Simulation summary

surface reaction CH3CH2I_ads → CH3CHI_ads + H_ads on Ru(0001) with 5.9 × 10¹⁴ cm⁻² of preadsorbed CH3, A = 1.02 nm² | harmonic transition-state theory on rev-vdW-DF2 (remark: this method missed its lab check on clean surfaces' barriers; the barrier may be too high, as the path starts above the reactants' lowest state; any barrier to entering the layer is left out) | log10 of the reaction probability per collision from the gas (300 °C, if the layer doesn't block it) -4.2
the reaction SiH4* → SiH3* + H* on Mo(321) precovered with 10.8 F per nm², 1.11 nm² cell | harmonic transition-state theory on RPBE//rev-vdW-DF2 (remark: the saddle has no imaginary mode on a rigid slab; the layer rearranges into a higher form than its reference, and a lower one may exist) | log10 of the reaction probability per collision from the gas (300 °C, if the layer doesn't block it) -6.0
the reaction CH3CH2I* → C2H5* + I* on Rh(111) precovered with 3.0 PF3 per nm², 1.01 nm² cell | harmonic transition-state theory on r2SCAN+rVV10//rev-vdW-DF2 (remark: the same calculation in rev-vdW-DF2 missed its lab check on clean surfaces' barriers; any barrier to entering the layer is left out; the slab's lower magnetic state isn't used) | log10 of the reaction probability per collision from the gas (300 °C, if the layer doesn't block it) 0.0